First-principles data

orthorhombic CoRuZrSi2 (No. 22)
functional: DFT-PBEsol
DOS within ~0.4 eV of EF: 0.529 states/eV per atom

orthorhombic MnCoC2 (No. 38), pressurized to 6 GPa
functional: HISS
DOS within ~0.4 eV of EF: 0.068 states/eV per atom

orthorhombic CrAg5 (No. 65), uud spin arrangement
functional: MS-B86bl
DOS within ~0.4 eV of EF: 0.306 states/eV per atom
degree of spin polarisation around EF: 3.73 %
maximum atom-resolved spin moment: 3.958 μB
energy relative to the ferromagnetically initialized state: -7.327 meV per Cr atom

tetragonal Mn3P (No. 82), +0.8% axial strain in the [001] direction
functional: DFT-HSE06
DOS within ~0.4 eV of EF: 0.343 states/eV per atom
degree of spin polarisation around EF: -7.27 %
maximum atom-resolved spin moment: 3.285 μB